GaN(10-10), with one OH on each top Ga and one H on each top N, after replacing 6.1 OH per nm² by Br, 0.99 nm² cell by r²SCAN+rVV10 (remark: from a provisional projection) -> bond-averaged Br-Ga ICOHP for added Br atoms with Ga coordination number 1 -6.46 eV, ICOBI bond index of the Br–Ga bonds, averaged over added Br with Ga coordination number 1 0.91